DFT results

With optB88-vdW//r²SCAN+rVV10, we obtain for the reaction [C4H9S]* + Mo(MeCp)(CO)2(NO) → [C4H9S]Mo(MeCp)(CO)(NO)* + CO (Mo(MeCp)(CO)2(NO) = dicarbonyl(methylcyclopentadienyl)(nitrosyl)molybdenum) at a full inhibitor layer of butanethiol (bound by BuSH → C4H9S* + ½ H2; 5.9 per nm²) on bare Mo(110) surface (in-plane cell area 1.54 nm²) (remark: not checked against measurements; from a constrained structure, not a true saddle) a ΔE‡ relative to the separated reactants of 4.98 eV and a transition-state energy relative to the adsorbed state of 5.56 eV. Calculations on the reaction O-H* + MoCl5 → O-MoCl4* + HCl at a full inhibitor layer of butylphosphonic acid (bound by BuPO3H2 + OH* → PC4H10O3* + H2O; 3.4 per nm²) on OH-terminated amorphous SiO2 (4.1 OH nm⁻²) (in-plane cell area 1.45 nm²) with rev-vdW-DF2//r²SCAN+rVV10 (remark: not checked against measurements; a higher saddle may lie on the way; from a constrained structure, not a true saddle; one patch of a glass that a learned potential made; the slab has a lower form) yield a ΔE‡ relative to the separated reactants of 2.43 eV, a transition-state energy relative to the adsorbed state of 3.07 eV and a ΔE_TS, inhibited minus uninhibited surface, each at its best site of 2.74 eV. With optB88-vdW//r²SCAN+rVV10, we obtain for the reaction WF6 → WF5* + F* on amorphous HfO2 with 6.7 OH per nm² (1.19 nm² cell) (remark: r2SCAN+rVV10 missed its lab check on barriers; a higher saddle may lie on the way; one patch of a glass that a learned potential made; other bonds change too) a ΔE‡ relative to the separated reactants of -1.48 eV. Calculations on the reaction [C5H14NSi]* + Ta(NMe2)5 → NMe2* + [C5H14NSi]Ta(NMe2)4* (Ta(NMe2)5 = pentakis(dimethylamido)tantalum) at a full inhibitor layer of (dimethylamino)trimethylsilane (bound by SiMe3(NMe2) → SiC5H14N* + ½ H2; 1.9 per nm²), less one molecule per cell, on bare Ru(0001) surface (in-plane cell area 1.57 nm²) with rev-vdW-DF2//r²SCAN+rVV10 (remark: not checked against measurements; from a constrained structure, not a true saddle) yield a ΔE‡ relative to the separated reactants of 2.37 eV and a transition-state energy relative to the adsorbed state of 3.54 eV. Calculations on the reaction Ru(EtCp)2 → Ru(EtCp)* + EtCp* (Ru(EtCp)2 = bis(ethylcyclopentadienyl)ruthenium) on clean TiN(100) surface (in-plane cell area 1.16 nm²) with r²SCAN+rVV10 (remark: this method missed its lab check on barriers; a structure isn't fully relaxed) yield a ΔE‡ relative to the separated reactants of 1.11 eV. Calculations on the reaction N-H* + WCl5 → N-WCl4* + HCl at a full inhibitor layer of acetic acid (bound by AcOH + NH2* → C2H3O2* + NH3; 4.3 per nm²) on amorphous Si3N4 with 4.3 NH2 and 4.3 NH per 100 Å² of surface (in-plane cell area 1.16 nm²) with rev-vdW-DF2//r²SCAN+rVV10 (remark: not checked against measurements; its edge-sharing tetrahedra may be unusually reactive; one patch of a glass that a learned potential made; the slab has a lower form) yield a ΔE‡ relative to the separated reactants of 0.89 eV, a transition-state energy relative to the adsorbed state of 1.79 eV, a ΔE_TS, inhibited minus uninhibited surface, each at its best site of 2.19 eV, a reaction energy from the separated reactants to the adsorbed products of -0.54 eV and a reaction energy between isolated reactants and isolated products of 0.00 eV. With r²SCAN+rVV10, we obtain for the reaction [C5H7N2]* + Mo(CO)6 → [C5H7N2]Mo(CO)5* + CO at a full inhibitor layer of 1,3-dimethylimidazol-2-ylidene (bound by IMe → C5H7N2* + ½ H2; 3.4 per nm²) on bare W(110) surface (in-plane cell area 1.48 nm²) (remark: not checked against measurements; from a constrained structure, not a true saddle) a ΔE‡ relative to the separated reactants of 3.02 eV and a transition-state energy relative to the adsorbed state of 3.57 eV. With optB88-vdW//r²SCAN+rVV10, we obtain for the reaction O-[C3H9Si]* + GaCl3 → O-GaCl2* + [C3H9Si]Cl at a full inhibitor layer of (dimethylamino)trimethylsilane (bound by SiMe3(NMe2) + H* → SiC3H9* + C2H7N; 2.7 per nm²) on OH-terminated amorphous Al2O3 (7.2 OH nm⁻²) (in-plane cell area 1.11 nm²) (remark: not checked against measurements; one patch of a glass that a learned potential made; the slab has a lower form) a ΔE‡ relative to the separated reactants of 0.21 eV, a transition-state energy relative to the adsorbed state of 1.48 eV, a reaction energy from the separated reactants to the adsorbed products of -0.13 eV and a reaction energy between isolated reactants and isolated products of 0.29 eV. Calculations on the reaction O-H* + SiMe2(NMe2)2 → O-SiMe2(NMe2)* + HNMe2 (SiMe2(NMe2)2 = bis(dimethylamino)dimethylsilane) on hydroxylated monoclinic ZrO2(-111) with 4.5 bridging OH nm⁻² (in-plane cell area 1.33 nm²) with optB88-vdW//r²SCAN+rVV10 (remark: r2SCAN+rVV10 missed its lab check on barriers) yield a ΔE‡ relative to the separated reactants of -0.70 eV. With r²SCAN+rVV10, we obtain for the reaction Si-O + H2O → Si-OH + H-O of one molecule with one Si-O bond in Si30B8O72 glass (a borosilicate with cation ratio B:Si = 4:15) (min. found across such bonds) (remark: barely checked against measurements; the glass is a bond-switching model; probably about 0.2 eV too low, to judge by coupled cluster on molecules) an energy of the transition state with respect to the separated reactants (free molecule and glass) of 0.34 eV. Calculations on the reaction O-H* + Ru(tmm)(CO)3 → O-Ru(CO)3(tmm·H)* (Ru(tmm)(CO)3 = tricarbonyl(trimethylenemethane)ruthenium) at a full inhibitor layer of aniline (bound by aniline + OH* → C6H6N* + H2O; 3.8 per nm²), less one molecule per cell, on amorphous RuO2 film on Ru(0001) bearing 3.8 OH/nm² (model of the native oxide on Ru) (in-plane cell area 1.57 nm²) with optB88-vdW//r²SCAN+rVV10 (remark: not checked against measurements; its electronic state is in doubt; one patch of a glass that a learned potential made) yield a ΔE‡ relative to the separated reactants of 0.33 eV, a transition-state energy relative to the adsorbed state of 1.47 eV and a ΔE_TS, inhibited minus uninhibited surface, each at its best site of 0.52 eV. Calculations on the reaction [C4H9S]* + MoO2Cl2 → Cl* + [C4H9S]MoO2Cl at a full inhibitor layer of butanethiol (bound by BuSH + OH* → C4H9S* + H2O; 4.1 per nm²) on a-WO3 surface (4.1 OH nm⁻²) representing the native oxide of tungsten (in-plane cell area 1.46 nm²) with rev-vdW-DF2//r²SCAN+rVV10 (remark: not checked against measurements; from a constrained structure, not a true saddle; one patch of a glass that a learned potential made) yield a ΔE‡ relative to the separated reactants of 0.97 eV and a transition-state energy relative to the adsorbed state of 1.56 eV. Calculations on the reaction Ru(chd)(CO)3 → Ru(chd)(CO)2* + CO* (Ru(chd)(CO)3 = tricarbonyl(1,3-cyclohexadiene)ruthenium) on bare Cu(111) (0.88 nm² cell) with r²SCAN+rVV10 (remark: this method missed its lab check on barriers) yield a ΔE‡ relative to the separated reactants of -1.05 eV. Calculations on the reaction Si-N + H2S → Si-SH + H-N of one molecule with one Si-N bond in hydrogenated a-SiCN containing 39 atom % H (Si36N22C28H54 supercell) (for one 1.81 Å bond taken as typical, with N (3-fold coordinated by Si, at 109° and 123° to the bond) displaced from the attacked Si (coordinated to 1 H, 1 N and 2 C)) with r²SCAN+rVV10 (remark: barely checked against measurements; the glass is a bond-switching model; probably about 0.2 eV too low, to judge by coupled cluster on molecules; includes a lasting rearrangement of the glass) yield an energy of the transition state with respect to the separated reactants (free molecule and glass) of 1.21 eV. Calculations on the reaction Ge-S + HF → Ge-F + H-S of one molecule with one Ge-S bond in amorphous GeS2 (at one 2.26 Å bond picked as typical, with the attacked Ge bonded to 4 S, and the leaving S to 2 Ge at an angle of 82° to the bond) with rev-vdW-DF2 on r²SCAN+rVV10 geometries (remark: barely checked against measurements; a learned potential made the glass; probably about 0.2 eV too low, to judge by coupled cluster on molecules) yield an energy of the transition state with respect to the separated reactants (free molecule and glass) of 0.95 eV and a reaction barrier measured from the molecule's most stable state beside the bond of 0.89 eV. Calculations on the reaction O-H* + HfCl4 → O-HfCl3* + HCl at a full inhibitor layer of aniline (bound by aniline + OH* → C6H6N* + H2O; 3.6 per nm²), less one molecule per cell, on Co native oxide surface model: wurtzite CoO(0001), 5.7 OH/nm², all bridging (in-plane cell area 1.40 nm²) with optB88-vdW//r²SCAN+rVV10 (remark: not checked against measurements; from a constrained structure, not a true saddle; the true top may be higher; this method nearly closes the oxide's gap) yield a ΔE‡ relative to the separated reactants of -1.79 eV, a transition-state energy relative to the adsorbed state of 0.85 eV and a ΔE_TS, inhibited minus uninhibited surface, each at its best site of 0.48 eV.